Relaxed structures from a DFT study of Hf on Al's site near the interface of amorphous HfO2 on amorphous Al2O3

They can include metastable forms and reference structures, such as a clean host or a free molecule. Learned potentials proposed many of the starting structures, and made any amorphous part.

A periodic cell (Al51Hf41O158, net moment 1 μB), relaxed in HSE06:
250
Lattice="11 0 0 0 11 0 0 0 23.3476" pbc="T T T"
Al 3.337 7.133 0.013
O 0.782 4.495 0.152
Hf 0.074 6.519 0.253
Hf 1.213 9.457 0.304
Hf 4.726 2.256 0.427
O 2.434 0.134 0.516
O 9.691 3.063 0.496
O 3.768 5.429 0.531
O 7.159 7.273 0.588
Hf 8.191 1.826 0.819
Hf 4.504 9.966 0.971
O 1.776 7.582 1.133
Hf 8.085 8.941 1.073
O 10.05 8.178 1.155
O 4.429 7.782 1.346
O 8.577 10.968 1.481
O 0.979 1.911 1.639
O 7.462 4.986 1.564
Hf 5.34 5.771 1.848
O 6.303 9.789 1.788
O 5.048 3.719 1.929
O 4.396 1.109 2
O 10.172 5.593 2.002
Hf 0.044 3.728 2.139
O 0.871 9.814 2.315
O 7.031 1.75 2.607
O 3.421 9.889 2.645
Hf 2.268 0.65 2.713
O 1.612 4.381 3.03
Hf 2.877 7.946 3.044
Hf 10.635 8.3 3.153
O 8.391 9.012 3.16
Hf 8.411 5.243 3.3
Hf 7.287 10.864 3.345
O 3.885 6.238 3.363
O 9.479 3.452 3.509
O 6.566 6.437 3.464
Hf 5.175 2.578 3.632
O 1.144 7.129 3.616
O 3.337 1.791 4.063
O 9.37 6.929 4.167
O 1.086 0.841 4.346
O 6.991 3.976 4.282
O 8.838 0.542 4.466
O 4.402 4.176 4.573
Hf 2.489 5.128 4.609
Hf 7.39 7.91 4.694
O 6.308 9.721 4.755
O 3.105 8.448 4.947
Hf 8.239 2.491 4.996
O 10.696 9.128 4.964
O 6.305 1.536 5.085
Hf 10.615 0.088 5.437
O 1.694 3.485 5.535
Hf 5.66 5.52 5.517
O 7.669 6.023 5.725
O 5.63 7.523 5.772
O 4.008 0.188 6.014
Hf 2.451 1.574 5.974
O 1.246 6.129 6.019
Hf 4.515 9.221 6.015
Hf 10.397 7.185 6.132
O 10.114 2.05 6.208
O 9.967 5.088 6.201
O 8.493 8.54 6.204
O 3.727 5.611 6.583
O 1.245 0.013 6.73
O 4.057 2.718 6.766
O 7.943 3.19 6.818
Hf 0.464 3.968 7.037
Hf 5.416 1.213 7.172
O 9.703 10.631 7.342
O 7.466 0.795 7.446
O 6.132 4.998 7.442
O 0.733 8.252 7.374
Hf 8.287 5.107 7.474
Hf 7.756 9.805 7.495
O 5.717 10.025 7.647
Hf 2.331 6.922 7.674
O 3.565 8.616 7.824
O 1.532 2.313 7.86
O 9.484 6.918 7.895
Hf 9.127 1.757 8.067
Hf 4.398 4.209 8.162
O 1.518 5.09 8.288
Hf 0.502 10.045 8.333
O 9.853 3.678 8.42
O 3.865 0.702 8.599
O 5.583 2.62 8.715
O 10.623 0.847 9.349
O 3.92 5.98 9.288
O 8.171 9.202 9.282
Hf 4.193 9.831 9.404
O 8.287 5.568 9.548
Hf 2.361 1.618 9.598
O 7.982 2.377 9.739
O 3.053 3.559 9.68
O 1.658 7.138 9.677
O 2.01 10.436 9.658
Hf 9.295 7.459 9.89
O 10.689 9.102 9.99
O 5.657 8.478 10.087
O 5.817 0.026 10.342
Hf 1.995 5.165 10.311
Hf 9.099 3.895 10.411
O 0.144 4.289 10.602
Hf 5.813 2.128 10.663
Hf 4.572 6.999 10.894
O 5.593 4.092 11.049
O 3.348 8.668 11.005
Hf 7.146 9.695 11.048
O 3.845 1.625 11.199
Hf 10.47 0.367 11.311
O 10.625 6.924 11.316
Hf 1.256 8.394 11.291
O 8.118 7.889 11.419
O 1.308 1.566 11.512
O 8.504 0.086 11.711
O 9.755 2.369 11.718
O 3.039 6.093 11.967
O 8.31 4.702 12.111
O 6.073 6.537 12.184
Al 6.551 4.827 12.258
Hf 0.49 3.364 12.358
O 0.293 9.871 12.354
O 6.793 2.125 12.535
Al 2.94 1.379 12.719
Al 7.373 7.497 13.025
O 6.762 9.224 13.008
Al 8.479 1.454 13.077
Al 10.55 6.645 13.056
O 1.169 7.401 13.197
O 10.57 4.909 13.382
O 2.333 10.801 13.386
O 2.189 3.032 13.498
O 4.502 0.794 13.622
O 10.256 0.83 13.56
Al 2.803 6.662 13.699
O 8.941 6.962 13.793
Al 8.676 4.541 13.95
O 6.809 4.592 13.989
O 3.645 8.283 14.006
Al 0.631 10.694 14.03
Al 5.954 1.652 14.062
O 8.973 2.812 14.217
Al 3.785 10.179 14.279
O 7.323 0.564 14.411
O 4.473 5.868 14.439
Al 6.957 9.844 14.667
O 6.726 7.372 14.791
Al 10.428 2.065 15.046
Al 1.815 3.963 15.013
Al 4.96 7.578 15.011
O 2.106 5.724 15.123
O 1.004 1.17 15.196
Al 5.521 4.641 15.155
O 5.312 9.604 15.319
O 10.956 9.65 15.283
O 5.448 2.804 15.362
O 0.135 3.69 15.537
O 8.332 9.204 15.585
O 8.676 5.157 15.737
Al 8.398 7.301 15.664
O 3.284 10.853 15.844
O 2.798 3.112 16.138
Al 2.392 1.3 16.202
O 10.166 7.06 16.189
O 9.676 1.159 16.319
Al 10.44 5.188 16.45
Al 9.423 10.371 16.396
Al 0.191 8.442 16.543
O 4.375 7.303 16.672
O 5.969 4.921 16.885
Al 2.48 6.266 16.873
Al 4.516 10.309 17.035
Al 5.666 2.388 17.137
O 1.761 7.916 17.179
O 7.393 2.898 17.337
Al 7.783 4.762 17.286
O 5.5 0.712 17.439
O 0.917 5.49 17.381
O 7.544 7.067 17.388
Al 8.575 1.633 17.568
O 8.126 10.945 17.649
Al 5.786 7.553 17.726
O 10.451 9.66 17.68
O 2.637 1.53 17.891
Al 2.746 3.361 17.919
O 9.739 4.442 17.964
O 3.352 5.167 18.004
O 5.657 9.269 17.978
O 3.103 10.064 18.239
O 4.587 3.143 18.444
Al 5.085 4.959 18.497
Al 2.239 8.66 18.708
Al 6.933 10.252 18.689
O 1.297 3.523 18.984
Al 0.279 5.016 19.033
O 9.206 2.059 19.129
O 7.709 5.109 19.058
O 5.506 6.591 19.157
Al 8.094 6.966 19.248
Al 2.798 0.469 19.334
Al 10.792 10.357 19.271
O 9.801 6.927 19.537
O 7.705 8.835 19.486
O 0.96 0.607 19.605
Al 8.909 3.844 19.571
O 0.805 8.984 19.713
O 3.169 7.882 19.947
O 1.197 6.245 19.968
O 6.79 0.405 20.114
Al 1.104 2.284 20.222
O 5.439 4.448 20.299
O 2.855 1.979 20.356
Al 4.083 3.203 20.431
O 9.529 10.789 20.397
Al 8.341 1.285 20.528
O 10.352 4.227 20.544
Al 0.098 7.55 20.468
O 3.871 10.613 20.587
Al 2.771 6.28 20.777
O 7.932 3.053 20.873
Al 5.82 6.102 20.993
O 7.371 6.965 21.02
O 3.066 4.513 21.139
Al 7.338 8.702 21.198
Al 4.076 8.848 21.156
Al 5.384 0.275 21.278
O 5.173 2.231 21.436
O 5.752 9.349 21.549
Al 6.477 3.489 21.665
O 4.399 6.948 21.728
O 0.525 2.402 21.907
Al 9.582 10.639 22.139
O 0.139 8.08 22.188
O 8.514 1.013 22.314
Al 10.411 3.857 22.34
O 6.447 5.097 22.419
O 1.985 6.321 22.411
O 8.455 9.31 22.43
O 9.481 5.526 22.719
O 3.174 8.942 22.777
Al 2.535 4.541 22.896
O 0.112 10.945 22.892
O 5.216 0.367 23.047
O 2.862 2.778 23.229
Al 1.375 1.533 23.267
O 6.661 2.725 23.319
Al 7.815 5.751 23.32

A periodic cell (Al51Hf41O158, net moment 1 μB), relaxed in HSE06:
250
Lattice="11 0 0 0 11 0 0 0 23.3476" pbc="T T T"
Al 3.32 7.147 0.009
O 0.765 4.506 0.157
Hf 0.055 6.532 0.257
Hf 1.199 9.474 0.303
Hf 4.7 2.269 0.422
O 2.418 0.15 0.511
O 9.674 3.07 0.506
O 3.756 5.439 0.522
O 7.129 7.269 0.61
Hf 8.169 1.834 0.817
Hf 4.489 9.979 0.966
O 1.758 7.599 1.133
Hf 8.061 8.945 1.074
O 10.019 8.174 1.157
O 4.413 7.792 1.34
O 8.56 10.973 1.481
O 0.968 1.921 1.639
O 7.451 4.976 1.567
Hf 5.328 5.78 1.843
O 6.285 9.803 1.788
O 5.032 3.726 1.93
O 4.381 1.114 1.992
O 10.158 5.591 2.005
Hf 0.038 3.735 2.145
O 0.836 9.841 2.306
O 7.016 1.752 2.6
O 3.393 9.89 2.635
Hf 2.261 0.66 2.708
O 1.603 4.384 3.045
Hf 2.865 7.942 3.04
Hf 10.616 8.325 3.148
O 8.38 9.016 3.161
Hf 8.407 5.241 3.3
O 3.869 6.229 3.344
Hf 7.281 10.869 3.352
O 9.48 3.453 3.519
O 6.562 6.425 3.472
Hf 5.183 2.577 3.624
O 1.121 7.158 3.607
O 3.346 1.79 4.063
O 9.368 6.931 4.163
O 6.991 3.96 4.286
O 1.096 0.841 4.351
O 8.849 0.542 4.457
O 4.418 4.174 4.577
Hf 2.511 5.107 4.617
Hf 7.398 7.899 4.695
O 6.301 9.7 4.741
O 3.121 8.429 4.943
Hf 8.25 2.485 4.999
O 10.686 9.126 4.973
O 6.323 1.51 5.07
Hf 10.623 0.083 5.438
O 1.713 3.468 5.545
Hf 5.688 5.499 5.532
O 7.698 5.995 5.721
O 5.649 7.498 5.779
O 4.026 0.166 6.004
Hf 2.473 1.556 5.972
O 1.278 6.133 6.002
Hf 4.538 9.201 6.002
Hf 10.422 7.168 6.123
O 10.13 2.039 6.216
O 9.999 5.072 6.209
O 8.49 8.514 6.218
O 3.755 5.585 6.6
O 1.262 10.994 6.723
O 4.083 2.697 6.768
O 7.956 3.176 6.821
Hf 0.48 3.932 7.048
Hf 5.443 1.185 7.152
O 9.718 10.604 7.333
O 7.487 0.764 7.446
O 0.751 8.238 7.366
O 6.171 4.995 7.462
Hf 8.319 5.095 7.486
Hf 7.786 9.77 7.527
O 5.747 9.989 7.639
Hf 2.356 6.912 7.665
O 3.6 8.587 7.813
O 1.552 2.281 7.863
O 9.518 6.9 7.901
Hf 9.141 1.731 8.069
Hf 4.441 4.188 8.173
O 1.524 5.085 8.28
Hf 0.529 10.025 8.326
O 9.866 3.652 8.426
O 3.916 0.659 8.587
O 5.618 2.582 8.698
O 10.617 0.804 9.334
O 3.945 5.959 9.301
O 8.21 9.149 9.309
Hf 4.238 9.789 9.393
Hf 2.428 1.584 9.584
O 3.078 3.542 9.649
O 8.331 5.553 9.575
O 2.056 10.39 9.63
O 8.001 2.349 9.748
O 1.694 7.145 9.662
Hf 9.37 7.423 9.909
O 10.721 9.095 10.009
O 5.703 8.429 10.094
Hf 2.019 5.157 10.286
O 5.863 10.979 10.341
Hf 9.128 3.871 10.426
Hf 5.873 2.08 10.635
O 0.152 4.31 10.59
Hf 4.608 6.961 10.911
O 5.627 4.061 10.982
O 3.4 8.649 11.008
Hf 7.178 9.637 11.068
O 3.894 1.601 11.173
Hf 10.459 0.313 11.29
O 10.72 6.873 11.327
Hf 1.31 8.404 11.294
O 1.36 1.444 11.45
O 8.229 7.863 11.469
O 8.494 0.076 11.705
O 9.808 2.333 11.693
O 3.049 6.087 11.97
Hf 0.636 3.239 12.24
O 8.343 4.616 12.159
Al 6.566 4.752 12.225
O 6.145 6.48 12.166
O 0.315 9.874 12.36
O 6.813 2.146 12.534
Al 3.004 1.335 12.705
Al 7.468 7.398 13.03
O 6.831 9.147 13.03
Al 8.511 1.49 13.058
Al 10.745 6.507 13.051
O 1.233 7.492 13.209
O 0.377 4.878 13.37
O 2.353 10.795 13.413
O 2.265 2.926 13.466
O 4.574 0.735 13.562
O 10.226 0.83 13.565
O 9.039 6.552 13.731
Al 2.834 6.702 13.712
O 6.699 4.53 13.983
Al 8.494 4.605 14.045
O 3.716 8.306 13.994
Al 0.628 10.713 14.031
Al 5.97 1.651 14.059
O 8.986 2.898 14.185
Al 3.823 10.18 14.282
O 7.35 0.578 14.404
O 4.473 5.892 14.434
Al 6.986 9.858 14.649
Al 1.651 4.097 14.844
O 6.804 7.293 14.779
Al 10.408 2.112 15.038
Al 5.014 7.581 15.013
O 0.97 1.191 15.184
Al 5.427 4.611 15.175
O 2.111 5.821 15.152
O 5.359 9.6 15.336
O 10.939 9.665 15.282
O 5.395 2.76 15.39
O 0.037 3.745 15.586
O 8.336 9.185 15.582
O 8.579 5.166 15.827
Al 8.338 7.298 15.808
O 3.358 10.973 15.813
Al 2.394 1.409 16.122
O 2.656 3.245 16.06
O 10.108 7.071 16.216
O 9.641 1.19 16.302
Al 9.413 10.394 16.382
Al 10.38 5.192 16.515
Al 0.158 8.455 16.542
O 4.394 7.33 16.662
O 5.919 4.908 16.895
Al 2.42 6.292 16.878
Al 4.493 10.35 17.05
Al 5.625 2.385 17.178
O 1.732 7.948 17.18
Al 7.708 4.72 17.341
O 7.354 2.889 17.366
O 0.86 5.539 17.415
O 7.477 7.129 17.444
O 5.512 0.71 17.539
Al 8.563 1.641 17.579
O 8.107 10.955 17.64
O 10.421 9.675 17.675
O 2.634 1.598 17.825
Al 5.728 7.601 17.778
Al 2.67 3.43 17.854
O 9.705 4.447 18.017
O 3.303 5.213 18.007
O 5.587 9.303 18.029
O 3.042 10.107 18.195
O 4.531 3.179 18.433
Al 5.025 4.985 18.501
Al 2.203 8.7 18.706
Al 6.875 10.313 18.68
O 1.265 3.553 18.983
O 9.183 2.073 19.143
Al 0.248 5.04 19.064
O 7.673 5.134 19.085
O 5.45 6.604 19.176
Al 2.764 0.521 19.279
Al 8.055 7.006 19.275
Al 10.761 10.385 19.26
O 0.927 0.649 19.546
O 7.655 8.883 19.489
Al 8.885 3.863 19.601
O 9.761 6.966 19.555
O 0.775 9.019 19.719
O 3.136 7.914 19.937
O 1.159 6.278 19.988
O 6.768 0.434 20.133
Al 1.07 2.308 20.212
O 2.817 1.993 20.339
O 5.405 4.46 20.298
Al 4.039 3.222 20.412
O 9.512 10.805 20.403
Al 8.32 1.299 20.542
Al 0.065 7.588 20.477
O 3.84 10.639 20.547
O 10.33 4.247 20.567
Al 2.742 6.308 20.778
O 7.904 3.066 20.885
Al 5.787 6.117 20.997
O 7.325 7.004 21.024
O 3.03 4.534 21.129
Al 4.038 8.882 21.146
Al 7.293 8.745 21.196
Al 5.34 0.304 21.268
O 5.129 2.252 21.43
O 5.708 9.378 21.559
Al 6.44 3.503 21.661
O 4.363 6.966 21.722
O 0.501 2.412 21.904
Al 9.563 10.646 22.144
O 0.117 8.106 22.198
O 8.502 1.024 22.321
Al 10.394 3.867 22.356
O 6.427 5.112 22.416
O 1.96 6.336 22.417
O 8.422 9.325 22.433
O 9.459 5.541 22.727
O 3.15 8.961 22.772
Al 2.515 4.557 22.89
O 0.096 10.96 22.889
O 5.18 0.386 23.038
O 2.837 2.794 23.222
Al 1.355 1.544 23.263
O 6.635 2.73 23.31
Al 7.794 5.754 23.33

A periodic cell (Al51Hf41O158, charge -1), relaxed in HSE06:
250
Lattice="11 0 0 0 11 0 0 0 23.3476" pbc="T T T"
Al 3.339 7.14 0.009
O 0.783 4.504 0.156
Hf 0.069 6.528 0.268
Hf 1.214 9.471 0.297
Hf 4.727 2.257 0.422
O 2.432 0.146 0.497
O 9.689 3.066 0.495
O 3.768 5.434 0.525
O 7.151 7.272 0.593
Hf 8.186 1.826 0.809
Hf 4.498 9.973 0.969
O 1.775 7.597 1.121
Hf 8.071 8.948 1.069
O 10.026 8.169 1.157
O 4.428 7.783 1.346
O 8.577 10.968 1.462
O 0.982 1.923 1.634
O 7.454 4.984 1.577
O 6.292 9.798 1.792
O 5.037 3.716 1.924
Hf 5.33 5.771 1.858
O 4.383 1.103 1.99
O 10.159 5.582 1.999
Hf 0.04 3.735 2.151
O 0.833 9.853 2.289
O 7.01 1.743 2.568
O 3.385 9.885 2.621
Hf 2.26 0.659 2.71
Hf 2.866 7.936 3.041
O 1.595 4.393 3.056
Hf 10.607 8.352 3.155
O 8.377 9.024 3.159
Hf 8.407 5.243 3.319
O 3.866 6.224 3.355
Hf 7.269 10.875 3.361
O 9.479 3.452 3.519
O 6.554 6.434 3.466
Hf 5.181 2.572 3.625
O 1.11 7.178 3.589
O 3.341 1.787 4.062
O 9.369 6.941 4.154
O 1.087 0.845 4.345
O 6.984 3.954 4.272
O 8.849 0.542 4.441
O 4.417 4.168 4.575
Hf 2.506 5.102 4.645
Hf 7.393 7.904 4.694
O 6.301 9.705 4.753
O 3.121 8.457 4.926
O 6.325 1.49 5.032
Hf 8.243 2.481 5.002
O 10.684 9.14 4.979
Hf 10.616 0.099 5.45
Hf 5.679 5.504 5.527
O 1.697 3.468 5.555
O 7.692 5.989 5.691
O 5.644 7.507 5.785
O 4.014 0.172 6.012
Hf 2.461 1.557 5.983
O 1.284 6.163 5.999
Hf 4.518 9.203 6.027
Hf 10.425 7.179 6.13
O 10.103 2.041 6.213
O 9.999 5.084 6.203
O 8.487 8.525 6.206
O 3.74 5.589 6.584
O 1.247 10.999 6.721
O 4.071 2.704 6.759
O 7.921 3.181 6.807
Hf 0.456 3.923 7.069
Hf 5.413 1.197 7.187
O 9.7 10.623 7.342
O 7.461 0.78 7.42
O 6.157 5.007 7.449
O 0.743 8.247 7.382
Hf 8.311 5.096 7.486
Hf 7.761 9.79 7.5
O 5.723 10.01 7.647
Hf 2.327 6.901 7.713
O 3.568 8.603 7.826
O 1.532 2.279 7.872
O 9.49 6.91 7.884
Hf 9.101 1.745 8.09
Hf 4.413 4.209 8.165
O 1.507 5.067 8.275
Hf 0.499 10.043 8.347
O 9.817 3.659 8.401
O 3.881 0.697 8.597
O 5.598 2.615 8.708
O 3.938 5.98 9.272
O 8.177 9.188 9.282
O 10.594 0.834 9.36
Hf 4.198 9.824 9.409
O 8.295 5.558 9.547
Hf 2.386 1.62 9.624
O 3.084 3.548 9.647
O 2.014 10.448 9.645
O 7.977 2.347 9.745
O 1.653 7.119 9.694
Hf 9.299 7.436 9.893
O 10.702 9.058 9.961
O 5.659 8.482 10.091
O 5.83 0.024 10.327
Hf 1.986 5.112 10.348
Hf 9.123 3.884 10.454
O 0.08 4.33 10.53
Hf 5.846 2.122 10.659
Hf 4.566 6.992 10.885
O 5.604 4.083 11.048
O 3.346 8.674 10.99
Hf 7.153 9.689 11.047
O 3.866 1.608 11.203
Hf 10.46 0.419 11.335
O 10.612 6.936 11.338
Hf 1.248 8.38 11.289
O 8.113 7.882 11.414
O 1.325 1.575 11.523
O 8.49 0.089 11.703
O 9.758 2.374 11.744
O 3.066 6.132 11.978
O 8.302 4.717 12.124
O 6.067 6.535 12.189
Hf 0.613 3.425 12.343
Al 6.545 4.828 12.266
O 0.297 9.889 12.328
O 6.789 2.116 12.546
Al 2.95 1.376 12.726
Al 7.373 7.495 13.021
O 6.76 9.221 13.009
Al 8.475 1.444 13.094
Al 10.55 6.638 13.069
O 1.164 7.407 13.21
O 10.557 4.907 13.404
O 2.337 10.789 13.386
O 2.242 3.026 13.528
O 4.504 0.785 13.629
O 10.189 0.762 13.595
Al 2.795 6.661 13.697
O 8.945 6.995 13.802
Al 8.688 4.516 13.949
O 6.803 4.58 13.998
O 3.642 8.279 14.021
Al 0.623 10.686 14.015
Al 5.954 1.644 14.07
O 8.929 2.793 14.247
Al 3.784 10.174 14.283
O 7.308 0.551 14.427
O 4.474 5.856 14.454
Al 6.955 9.83 14.671
O 6.724 7.38 14.795
Al 10.438 2.075 14.988
Al 1.81 3.963 15.021
Al 4.956 7.562 15.012
O 2.106 5.727 15.132
O 1.01 1.166 15.168
Al 5.518 4.624 15.162
O 5.309 9.603 15.33
O 10.968 9.643 15.282
O 5.45 2.784 15.386
O 0.135 3.691 15.565
O 8.337 9.209 15.595
O 8.675 5.162 15.738
Al 8.406 7.305 15.654
O 3.294 10.868 15.849
O 2.796 3.118 16.149
Al 2.383 1.307 16.192
O 10.166 7.06 16.198
O 9.715 1.177 16.311
Al 10.444 5.186 16.448
Al 9.44 10.389 16.376
Al 0.191 8.441 16.543
O 4.368 7.295 16.677
O 5.967 4.919 16.89
Al 2.484 6.267 16.875
Al 4.515 10.305 17.034
Al 5.683 2.373 17.157
O 1.761 7.917 17.182
Al 7.781 4.779 17.287
O 7.403 2.903 17.354
O 0.918 5.499 17.389
O 7.542 7.062 17.385
O 5.52 0.692 17.485
Al 8.615 1.656 17.554
O 8.141 10.973 17.639
Al 5.784 7.549 17.722
O 10.455 9.668 17.674
O 2.63 1.528 17.887
Al 2.743 3.359 17.922
O 9.74 4.455 17.972
O 3.349 5.163 18.014
O 5.652 9.262 17.973
O 3.1 10.064 18.24
O 4.588 3.137 18.448
Al 5.083 4.957 18.497
Al 2.234 8.663 18.708
Al 6.915 10.289 18.651
O 1.292 3.525 18.987
Al 0.278 5.021 19.033
O 9.23 2.068 19.13
O 7.708 5.123 19.062
O 5.498 6.591 19.153
Al 8.095 6.986 19.239
Al 2.794 0.471 19.331
Al 10.787 10.359 19.266
O 9.797 6.95 19.541
O 7.7 8.864 19.458
O 0.958 0.607 19.607
Al 8.908 3.854 19.569
O 0.804 8.99 19.716
O 3.166 7.887 19.947
O 1.193 6.252 19.973
O 6.79 0.414 20.108
Al 1.097 2.285 20.22
O 5.434 4.453 20.3
O 2.849 1.983 20.352
Al 4.078 3.207 20.43
O 9.527 10.79 20.394
Al 8.342 1.289 20.514
O 10.346 4.241 20.55
Al 0.096 7.558 20.475
O 3.868 10.621 20.583
Al 2.771 6.285 20.775
O 7.921 3.052 20.853
Al 5.828 6.113 20.984
O 7.366 6.993 20.998
O 3.062 4.518 21.136
Al 7.339 8.729 21.169
Al 4.077 8.854 21.151
Al 5.385 0.28 21.272
O 5.168 2.235 21.433
O 5.752 9.36 21.537
Al 6.476 3.496 21.656
O 4.402 6.952 21.723
O 0.525 2.413 21.905
Al 9.575 10.645 22.137
O 0.136 8.089 22.194
O 8.511 1.023 22.301
Al 10.411 3.869 22.345
O 6.468 5.107 22.402
O 1.986 6.328 22.409
O 8.445 9.318 22.423
O 9.479 5.536 22.724
O 3.181 8.95 22.772
Al 2.533 4.55 22.893
O 0.108 10.955 22.881
O 5.221 0.37 23.043
O 2.864 2.787 23.224
Al 1.376 1.546 23.263
O 6.658 2.736 23.307
Al 7.816 5.749 23.34
